Simulation summary

When N₂H₄ adsorbed on a (101̄5) ruthenium surface already carrying 1.8 ethylcyclopentadienyl ligands per square nanometer (surface cell area 1.69 nm²) is calculated with rev-vdW-DF2, the shortest N–Ru bond length between adsorbate and surface is 2.23 Å, the length of the longest N-H bond within the adsorbed species is 1.04 Å and the N-N bond length of the adsorbed species is 1.46 Å.